Computed values

r²SCAN gives Pd3Te3Se (Cm) a density of 8.165 g/cm³, a mean distance to the nearest neighbour of 2.651 Å, a lattice constant a of 13.13 Å, a lattice constant b of 4.127 Å, a lattice constant c of 6.805 Å and a β of the conventional cell of 120.5 °. r²SCAN predicts that FeRbCs2F6 (Fm-3m) has a net magnetic moment of 0.50 μB/atom. r²SCAN predicts that the (001) surface of Cs2PaF7 (C2/c) (7.0 Å film) has a surface energy of 0.19 J/m2. GGA-PBEsol gives WSb2S(010) surface (C2/m) (t_film = 4.8 Å) a surface energy of 0.97 J/m2.